Li3AsO4 (space group P-43n), -1.5% biaxial strain in the (001) plane by PBEsol => volume 10 Å³/atom
Pt2Pd3Si4 (space group P3m1), on the lattice of Pt2Ni3Si4 by r2SCAN+rVV10 => calculated band gap 0.0 eV